[optB88-vdW//rev-vdW-DF2] Co(CO)4 adsorbed on Si-terminated CoSi2(111) precovered with 5.4 Co per nm², 1.12 nm² cell (remark: the same calculation in rev-vdW-DF2 missed its lab check on clean surfaces; an adsorbed state may be short-lived; it may split as it lands): adsorption energy E_ads (negative = bound) = -3.28 eV, weakening of adsorption relative to the clean surface (positive if weaker) = -1.47 eV
[DFT (r2SCAN)] 3C-carborundum, B_Si-P_Si, 3C polytype, charge 0, Cs symmetry, atom: the defect's B, with 4 C as neighbours: Einstein wavenumber ν̃_E in the stiffest direction with the remaining atoms held fixed = 634 cm-1, Einstein wavenumber along the intermediate principal axis (all other atoms fixed) = 628 cm-1, Einstein-oscillator wavenumber ν̃_E for one atom vibrating along its axis of smallest force constant in an otherwise rigid lattice = 575 cm-1